Formula	Space group	Method	Result
monoclinic Cs<sub>6</sub>AgI<sub>5</sub>	C2/m	r2SCAN+rVV10	energy above hull 77 meV/atom; cohesive energy 2.68 eV/atom; density 3.81 g/cm³; formation energy with spin-orbit coupling -1.414 eV/atom
orthorhombic La<sub>2</sub>Co<sub>5</sub>Ga<sub>4</sub>	Fmmm	r²SCAN	electrons per atom (filled shells, Ga 4s) 1.2; band centre from the Fermi level (filled shells, Ga 4s) -6.78 eV; electrons per atom (filled shells, Ga 4p) 2.4; band centre from the Fermi level (filled shells, Ga 4p) -2.84 eV